Simulation summary

NaCl-type lanthanum antimonide, -2% (001) biaxial strain
functional: PBEsol
density of states within about 0.2 eV of the Fermi level: 0.162 states/eV per atom
mean Fermi velocity: 5.146 10⁵ m/s
energy relative to the unstrained cell: 14.71 meV/atom
mean in-plane stress, positive in tension: -3.544 GPa

NdRh3C (Pm-3m), +0.75% biaxial strain in the (001) plane
functional: PBEsol
remark: doubtful
density of states within about 0.2 eV of the Fermi level: 0.167 states/eV per atom

rhombohedral Au3Pd3Sn2 (R-3m), fixed Co3Au3Sn2 cell
functional: PBEsol
density of states within about 0.2 eV of the Fermi level: 0.314 states/eV per atom

tetragonal CoLa2O4 (I4/mmm), +2% (001) biaxial strain, out-of-plane dimension fixed
functional: PBEsol
density of states within about 0.2 eV of the Fermi level: 0.442 states/eV per atom
spin polarisation near the Fermi level: -60.65 %
largest spin moment on one atom: 1.595 μB
energy relative to the unstrained cell: 10.27 meV/atom
mean in-plane stress, positive in tension: 6.527 GPa
experiment: unstrained CoLa2O4 (Cmce): ordered moment 2.9 μB (for Co)

HgIn (R-3m), -2.25% biaxial strain in the (0001) plane
functional: PBEsol
density of states within about 0.2 eV of the Fermi level: 0.447 states/eV per atom
mean Fermi velocity: 12.14 10⁵ m/s

tetragonal AgCl2F2In (P4mm)
functional: LDA (VWN)
density of states within about 0.2 eV of the Fermi level: 0.185 states/eV per atom

tetragonal C2TaV (P4/mmm)
functional: PBE
density of states within about 0.2 eV of the Fermi level: 0.516 states/eV per atom
mean Fermi velocity: 5.096 10⁵ m/s

cubic CaPd (Pm-3m), fixed CaHg cell
functional: r2SCAN
density of states within about 0.2 eV of the Fermi level: 0.380 states/eV per atom